RPBE predicts that HfNbB<sub>4</sub> [Immm] has a H adsorption energy (RPBE) of -0.61 eV.

the study of doping limits (r²SCAN, against HSE06's band edges) predicts that Mg<sub>2</sub>Si<sub>2</sub>AsP<sub>3</sub> [C2] has an E<sub>CBM</sub> − E<sub>pin</sub> for n-type doping of -0.283 eV and a p-type doping limit relative to the valence band maximum of 0.31 eV.

HSE06 predicts that Sr2Si5N8 [Pmn21] has a formation energy from the elements of -1.3 eV/atom.

RPBE predicts that CoNi<sub>3</sub>Si<sub>8</sub> [Pm-3m] (remark: on (111)) has a C<sub>dl</sub> (RPBE) of 14.0 μF/cm² and a DFT-RPBE potential of zero charge (pzc) of -0.04 V.

r²SCAN+rVV10 gives the (10-11) surface of NaLiBi [P-62m] a surface formation energy of 0.5 J/m².

r2SCAN predicts that In<sub>32</sub>B [Pm-3m] (non-spin-polarized) has a mass density of 7.20 g cm⁻³, a cohesive energy of 2.45 eV/atom and a density of states at the Fermi level of 0.395 per eV per atom.

a search for surface states (r²SCAN+rVV10) predicts that Au<sub>2</sub>Al<sub>2</sub>Te<sub>3</sub>Se [C2] (remark: may differ on a face or cut of like energy; the crystal distorts in a learned potential) has a calculated energy depth to which empty surface states extend into the bandgap of 0.00 eV, a calculated extent of occupied surface states into the band gap of 0.00 eV and a calculated portion of the bandgap spanned by surface states of 0.00 eV.

r2SCAN predicts that the (0 1 0) surface of Rh<sub>6</sub>CuIn<sub>5</sub> [Cmmm] has a work function φ of 4.6 eV.

LDA predicts that In<sub>2</sub>Bi [P6<sub>3</sub>/mmc] has a volume per atom of 27 Å^3/atom.

r2SCAN predicts that the (1 1 1) surface of naldrettite (Pd<sub>2</sub>Sb) has a surface formation energy of 0.9 J/m².

r2SCAN predicts that Sc<sub>4</sub>Pt<sub>2</sub>GeAs [Pm] has a volume per atom of 19 Å^3/atom.

r2SCAN predicts that ordered Ag<sub>2</sub>Te<sub>0.5</sub>Se<sub>0.5</sub> [P2<sub>1</sub>] has a mass density of 7.61 g cm⁻³ and a cohesive energy of 2.81 eV/atom.

G0W0 with spin-orbit coupling predicts that Ba2SrMoO6 [P21/c] has a calculated band gap of 4.0 eV.

r2SCAN predicts that BaCoN [Pnma] has a net magnetic moment μ of 0.0 μB/atom.

r2SCAN gives the (10-1) surface of GaSb2Te2Cl4 [P-1] (slab: large) a ΔE<sub>ads</sub>(CO) at the r²SCAN level of -0.19 eV.

derived from HSE06, and from the study of doping limits (r²SCAN, against HSE06's band edges) predicts that CaCu<sub>2</sub>O<sub>4</sub> [I4<sub>1</sub>/a] has an energy difference between the n-type and p-type doping limits of 3.28 eV.